Crystal & Space group & Functional & Remark & ΔE$_{mix}$ vs. R3m InGa$_3$As$_4$ and R3m AlGa$_3$As$_4$ [meV atom⁻¹] \\
\hline
aluminum indium gallium arsenide (AlInGa₆As₈) & Pm & PBE+D3 & doubtful: it includes the strain energy of another functional's geometry & -1.018 \\